r2SCAN predicts that AcSbTe (Cmce) has a −ε′/ε″ (633 nm) of 0.00, a reflectance at 633 nm of 42 % and a visible light transmission (VLT) at 10 nm film thickness of 63 %.
r2SCAN+rVV10 gives YGaBr (P-3m1, #164) a −ε′/ε″ (633 nm) of 0.00, a reflectance at 633 nm of 50 %, a visible light transmission (VLT) at 10 nm film thickness of 34 % and a polarization-dependent reflectance difference (633 nm) of 25 points.
r2SCAN predicts that FeOCl-type TiNI has a −ε′/ε″ (633 nm) of 0.00, a reflectance at 633 nm of 34 % and a visible light transmission (VLT) at 10 nm film thickness of 44 %.
r2SCAN predicts that SrSb2 (P21/m) has a −ε′/ε″ (633 nm) of 0.00, a reflectance at 633 nm of 46 % and a visible light transmission (VLT) at 10 nm film thickness of 24 %.
r2SCAN predicts that Ta4N5 (I4/m) has a −ε′/ε″ (633 nm) of 0.05 and a reflectance at 633 nm of 68 %.
r2SCAN+rVV10 gives ScHg4H3 (P3m1) a −ε′/ε″ (633 nm) of 0.00, a reflectance at 633 nm of 60 % and a polarization-dependent reflectance difference (633 nm) of 6 points.
r2SCAN predicts that HfBr (R-3m) has a −ε′/ε″ (633 nm) of 0.00, a reflectance at 633 nm of 30 % and a visible light transmission (VLT) at 10 nm film thickness of 50 %.
r2SCAN+rVV10 gives KCu2Se2 (I4/mmm, #139) a −ε′/ε″ (633 nm) of 0.00.
r2SCAN predicts that CaCdSn (P-62m, #189) has a −ε′/ε″ (633 nm) of 0.03, a reflectance at 633 nm of 63 % and a visible light transmission (VLT) at 10 nm film thickness of 15 %.
r2SCAN+rVV10 predicts that CaPtP (Pmc21, #26) has a −ε′/ε″ (633 nm) of 0.00 and a reflectance at 633 nm of 46 %.
r2SCAN+rVV10 gives WTe2 (Pmn21) a −ε′/ε″ (633 nm) of 0.00, a reflectance at 633 nm of 36 %, a visible light transmission (VLT) at 10 nm film thickness of 40 %, a polarization-dependent reflectance difference (633 nm) of 4 points, an average interband ε2 from 800 to 2500 nm of 10.7 and an average C_abs/V of a small sphere in water (λ = 700–1350 nm) of 3.3 μm² per μm³.
r2SCAN+D4 predicts that Y2GeTe7 (Cmm2) has a −ε′/ε″ (633 nm) of 0.00, a reflectance at 633 nm of 52 %, a solar absorptance of a flat surface of 45 % and a visible light transmission (VLT) at 10 nm film thickness of 45 %.
r2SCAN+rVV10 predicts that Ti2CF2 (R-3m, #166) has a −ε′/ε″ (633 nm) of 0.00, a reflectance at 633 nm of 33 % and a polarization-dependent reflectance difference (633 nm) of 4 points.
r2SCAN+rVV10 predicts that BaCdBi2 (I4/mmm, #139) has a −ε′/ε″ (633 nm) of 0.00.
r2SCAN+rVV10 predicts that Zr2Cu (I4/mmm, #139) has a −ε′/ε″ (633 nm) of 0.03, a reflectance at 633 nm of 55 %, a visible light transmission (VLT) at 10 nm film thickness of 18 %, a polarization-dependent reflectance difference (633 nm) of 15 points and an ωp,mid/ωp,max (principal values) of 1.
r2SCAN gives Sc2Hf3Ti7N12 (P-3m1, #164) a −ε′/ε″ (633 nm) of 2.69, a reflectance at 633 nm of 81 % and a polarization-dependent reflectance difference (633 nm) of 4 points.